Simulation summary

Q: What does DFT-r2SCAN give for Sc4MnPd2Zn (space group R-3m, #166)?
A: The D_calc is 6.129 g cm⁻³, the mean nearest-neighbour (NN) spacing is 2.743 angstrom, the a-axis lattice constant is 4.614 angstrom, the unit-cell edge length c is 22.61 angstrom and the ⟨dNN⟩ (Mn site, 8-fold coordination) is 2.771 angstrom.

Task: estimate the DFT-PBEsol result for ordered Zr0.5Ti0.5O2 (space group I4_1md, #109) (external pressure of 9 GPa).
Answer: volumetric strain -3.838 %

Q: What does HSEsol+SOC give for HfZr3Pb2As2 (space group P3m1, #156)?
A: The calculated band gap Eg is 0.00 eV.

Q: What does vdW-DF2 give for CsNaCd2P2 (space group P4mm, #99)?
A: The enthalpy of formation is -0.40 eV per atom.

Task: estimate the HISS result for ScPt5Sb (space group P4/mmm, #123).
Answer: density of states N(E) averaged over approximately EF ± 0.2 eV 0.088 states/eV per atom

Q: What does N12 give for TiPo (space group P6_3/mmc, #194)?
A: The calculated band gap Eg is 0.00 eV.

Task: estimate the DFT-r2SCAN result for Pd5Mn2Sb (space group I4/mmm, #139).
Answer: a-axis lattice constant 4.010 angstrom, unit-cell edge length c 15.40 angstrom, D_calc 10.24 g cm⁻³ and mean nearest-neighbour (NN) spacing 2.718 angstrom

Q: What does HSE06@PBE give for B6Sb (space group R-3m, #166) (constrained to the B6As lattice)?
A: The calculated direct band gap is 3.630 eV.

Q: What does DFT-PBEsol give for Sc2Ni2Zn (space group Immm) (at 2 GPa)?
A: The density of states N(E) averaged over approximately EF ± 0.2 eV is 0.628 states/eV per atom.

Q: What does r²SCAN+D3(BJ) give for CBr2Se4 (space group Pna2_1, #33) (external pressure of 1.5 GPa)?
A: The lowest zone-center optical phonon frequency (negative if imaginary) is 21.13 cm^-1.

Q: What does DFT (LDA) give for K2MoBr5I (space group I4mm, #107)?
A: The density of states N(E) averaged over approximately EF ± 0.2 eV is 0.570 states/eV per atom, the spin polarisation near the Fermi level is 100 % and the largest atomic spin magnetic moment is 1.607 μ_B.

Task: estimate the DFT-HSE06 result for Ag2Te2S (space group C2/m, #12).
Answer: density of states N(E) averaged over approximately EF ± 0.2 eV 0.358 states/eV per atom